{"compound": "BaSrTi2O6", "space_group": "R3m", "method": "PBEsol", "elastic tensor component C33 [GPa]": 261.9, "elastic tensor component C44 [GPa]": 45.80, "Poisson's ratio ν_H in the Hill approximation": 0.300, "polycrystalline longitudinal sound velocity [km s⁻¹]": 6.290, "isotropic aggregate V_S [km s⁻¹]": 3.362, "Debye temperature (elastic) [K]": 485.0}
{"compound": "tetragonal CdLi2SiTe4", "space_group": "I-42m, no. 121", "method": "PBEsol", "elastic tensor component C33 [GPa]": 35.84, "elastic tensor component C44 [GPa]": 8.87, "Poisson's ratio ν_H in the Hill approximation": 0.348, "polycrystalline longitudinal sound velocity [km s⁻¹]": 3.060, "isotropic aggregate V_S [km s⁻¹]": 1.477, "Debye temperature (elastic) [K]": 159.5}